{"compound": "Ag2Rh2Pt5", "space_group": "Imm2", "method": "DFT-PBEsol", "enthalpy of formation [eV per atom]": 0.10}
{"compound": "K2TlInO4", "space_group": "P2/m", "system": "point defect Ga_Tl, substituted fraction x = 1/6", "method": "DFT-HSE06", "substitution energy E_sub [eV]": -2.70}
{"compound": "(001)-oriented RhPt2 surface", "space_group": "I4_1/amd", "system": "11.6-Å-thick slab", "method": "PET-MAD-S 1.6 (machine-learned potential)", "specific surface energy [J/m2]": 2.38}
{"compound": "(001)-oriented NaCl-type thulium monosulphide surface", "system": "5.5-Å-thick slab", "method": "DFT-r2SCAN", "vacuum work function [eV]": 1.88}